Calculated properties

When tungsten disilicide in I4/mmm (C11b phase, (100) equibiaxial tensile strain, relaxed along the plane normal) is calculated with r2SCAN meta-GGA (remark: past the first instability in r2SCAN), the lowest phonon frequency (over a small supercell's wavevectors without the translations, negative if imaginary, at 10% biaxial strain) is -1.88 THz.
When Zn(C2H5) adsorbed on Ru(0001) already carrying 11.8 O adatoms per square nanometre (lateral cell area: 1.02 nm²) is calculated with r2SCAN+rVV10//rev-vdW-DF2 (remark: the same calculation in rev-vdW-DF2 missed its lab check on clean surfaces), the formation energy (against Zn(s), CH4(g) and H2(g)) is 0.97 eV and the change in adsorption energy from the clean surface (positive if weaker) is 0.19 eV.
We ran DFT-LDA on Tb-substituted polar orthorhombic Hf0.5Zr0.5O2 with Tb on 12.5% of cation sites and 3.12% of the O sites vacant to compensate it (stress-free, Hf14Zr14Tb4O62 SQS supercell, one configuration) and found that its mean static permittivity (at fixed strain) is 24.8, its static permittivity along the long axis a (at fixed strain) is 21.0, its static permittivity along b (at fixed strain) is 25.0 and its static permittivity along the polar axis c (at fixed strain) is 28.3.
When O_i in a-In-Ga-O (In:Ga = 2:1) (at a site where it rests at charge 0 as a peroxide ion, with O bonded to In at 2.18 Å, In at 2.23 Å, In at 2.26 Å, and O bonded to In at 2.17 Å, In at 2.43 Å, In at 2.56 Å) is calculated with HISS (remark: a learned potential made the glass; not checked against measurements, and a related check on crystals missed; a single hole may be bound too weakly; one site in one model), the transition level below conduction band (0/-1) is 0.74 eV, the transition level below conduction band (-1/-2) is 1.86 eV, the transition level above valence band (0/-1) is 2.78 eV and the transition level above valence band (-1/-2) is 1.66 eV.
We ran ωB97M-V//r2SCAN+rVV10 on the reaction Si-H* + HfCl4 → Si-Cl* + HfHCl3 at a full inhibitor layer of butylphosphonic acid (bound by BuPO3H2 + H* → PC4H10O3* + H2; 5.1 per nm²), less one molecule per cell, on H-capped silicon (100)-(2×1) surface, one H on each atom of the dimers (slab cell with a surface area of 1.18 nm²) (remark: not checked against measurements) and found that its transition-state energy (relative to the separated reactants) is 0.38 eV, its activation barrier (from the adsorbed state) is 1.80 eV, its shift of the transition-state energy by the inhibitor (inhibited less uninhibited surface, each at its best site) is -0.31 eV, its reaction energy (from the separated reactants to the adsorbed products) is -0.02 eV and its reaction energy (from the separated reactants to the separated products) is 1.11 eV.
When Cl at the Σ7 (111) twist grain boundary in fcc Cu (substituting for Cu, 0.86 solute atoms per nm²) is calculated with r2SCAN meta-GGA (remark: the solute changed the boundary's structure), the shortest Cl-Cu distance is 2.35 Å, the Bader charge of the Cl solute is -0.60 e and the expansion normal to the boundary, relative to the clean one is 0.03 Å.
When a free-standing 0.72 nm thick (110) film of Al3Sc in Pm-3m (5 atomic layers, both faces Al-terminated, 300 K, current along [001]) is calculated with PBEsol on rescaled r2SCAN geometries (remark: not checked against measurements), the ballistic conductance per width (Fermi level shifted by -0.2 eV) is 6.37 G₀/nm, the ballistic conductance per width (Fermi level shifted by -0.1 eV) is 7.46 G₀/nm, the ballistic conductance per width (Fermi level shifted by +0.1 eV) is 7.99 G₀/nm and the ballistic conductance per width (Fermi level shifted by +0.2 eV) is 7.96 G₀/nm.
When H2 adsorbed on a full inhibitor layer of bis(dimethylamino)dimethylsilane (bound by SiMe2(NMe2)2 + H* → SiC4H12N* + C2H7N; 1.4 per nm²) on Cu2O(100) slab with 5.6 bridge-bonded OH per nm² (native Cu oxide model) (1.43 nm² surface unit cell, gas-phase pressure of 10 Pa) is calculated with transition-state theory on HSE06-D3(BJ)//r2SCAN+rVV10 (remark: r2SCAN+rVV10 missed its lab check on layers' densities and losses), the log10 of the equilibrium fractional coverage by the intact molecule, ignoring reactions (250 °C) is -8.6.